Computed values

Compound & Symmetry & Theory & Result \\
\hline
Sr3Cu3(PO4)4 & P21/c & r²SCAN & saturation magnetisation μ_0M_s 0.034 T \\
CoFe$_{5}$ & Cmmm & r²SCAN & saturation magnetisation μ_0M_s 2.53 T; spin polarization P at the Fermi energy -53 % \\